Calculated properties

RPBE on r2SCAN geometries run on In on Cu's site in amorphous Cu50Ta50, mean over sites (remark: the same calculation in r2SCAN missed its lab check; a learned potential made the glass; only 1 site gave a value; sites were chosen for an easy hop of the host's atom) finished: vacancy-hop activation energy relative to Cu self-diffusion (migration barrier difference minus binding energy) = -0.24 eV
RPBE on r2SCAN geometries run on substitutional Hf on the Cu site in amorphous Cu50Ta50, site average (remark: the same calculation in r2SCAN missed its lab check; a learned potential made the glass; only 1 site gave a value; sites were chosen for an easy hop of the host's atom) finished: vacancy-hop activation energy relative to Cu self-diffusion (migration barrier difference minus binding energy) = -0.60 eV